{"formula": "Ca2O3Y", "sg": "P-3m1", "xc": "TM", "average DOS within approximately ±0.2 eV of the Fermi level [states/eV per atom]": 0.177}
{"formula": "C2Hf3", "sg": "P4/mbm", "xc": "hybrid DFT (HSE06)", "remark": "doubtful", "average DOS within approximately ±0.2 eV of the Fermi level [states/eV per atom]": 0.502}